* triclinic C₁₇H₉Cl₂NO₃Pb in P-1: r2SCAN+rVV10 mean Bader charge (N) -1.32 e, mean Bader charge (H) 0.10 e, mean Bader charge (Pb) 1.33 e, mean Bader charge (C) 0.23 e, mean Bader charge (O) -1.15 e, mean Bader charge (Cl) -0.70 e